Computed values

A (110) slab of RbPS3 (Immm) (21.4 Å thick) was studied in DFT-r2SCAN, where its calculated band gap equals 2.17 eV.
Sb_Te (site 1 of 2) in SrSn2Te3 (C2/m) (substituted fraction x = 1/15) was studied in r2SCAN+SOC (remark: doubtful: the cells may differ in a second way, such as a distortion that only some of them made, so their differences needn't come from the stated change), where its calculated widest gap near the Fermi level equals 0.780 eV and its calculated gap between filled and empty levels equals 0.000 eV.
Within DFT (LDA), In2Al3Ga3Te4S4 (Cm) (remark: doubtful: it includes the strain energy of another functional's geometry) is found to have an energy of mixing from InGa3Te2S2 and InAl3Te2S2 in the P3m1 structure of -12.30 meV/atom.
Within DFT-HSE06, Ni substituting for Zn in Sr3Pt7Zn2 (C2/m) (1 in 6) is found to have a substitution energy of 1.28 eV.
Within MACE-MPA-0 (machine-learned potential), La4IrRh3Au2 (Cm) is found to have a formation energy of -0.76 eV per atom.
A (001) slab of Au3In (thickness ≈ 10 Å) was studied in DFT-HSE06 (remark: doubtful), where its density of states within about 0.2 eV of the Fermi level equals 0.317 states/eV per atom.
A (100) slab of Ir2CoZn (I-4m2) (9.2 Å thick) was studied in DFT (LDA), where its density of states within about 0.2 eV of the Fermi level equals 1.236 states/eV per atom, its spin polarisation near the Fermi level equals -20.32 % and its largest spin moment on one atom equals 1.321 μB.
C_i⁰ in PtCu6 (I4/mmm) (supercell size: 35 atoms, chemical potential limit: Pt-rich) was studied in PET-OMat-S (machine-learned potential), where its formation energy equals 1.98 eV.
KNaCdSnS4 (C2) was studied in DFT-HSE06, where its onset of strong absorption (10 per μm) equals 3.913 eV, its reflectance at 589 nm equals 14.07 %, its refractive index at 589 nm equals 2.200, its extinction coefficient at 589 nm equals 0.000, its refractive index at 193 nm equals 2.502 and its extinction coefficient at 193 nm equals 1.552.
Within DFT-r2SCAN, a (10-10) slab of IrAl6Si2 (P-62m) (11.5 Å thick) is found to have a surface energy of 0.86 J/m².
V_Ag⁰ in Mg2LaAg (F-43m) (64-atom supercell) was studied in r2SCAN+SOC, where its density of states within about 0.4 eV of the Fermi level equals 0.615 states/eV per atom.
Within BEEF-vdW, V_Mo⁰ in MoNi6Al (P4/mmm) (32-atom supercell) is found to have a density of states within about 0.4 eV of the Fermi level of 0.784 states/eV per atom.
V_Ti⁰ (site 1 of 2) in HfZrTi2Si8 (Pmm2) (pure-element reservoirs, 48-atom supercell) was studied in r2SCAN-L (remark: doubtful: it includes the strain energy of another functional's geometry), where its formation energy equals 2.79 eV.
Within DFT-PBEsol, a (010) slab of MgZn2S3 (Imm2) (5.8 Å thick) is found to have a surface energy of 0.55 J/m².
A (001) slab of In2BiTe (Cmcm) (12.4 Å thick) was studied in DFT-PBEsol, where its surface energy equals 0.23 J/m².
Al_Cd in Cs2Cd2AsBi (P4mm) (substituted fraction x = 1/8) was studied in DFT-HSE06, where its density of states within about 0.4 eV of the Fermi level equals 0.106 states/eV per atom.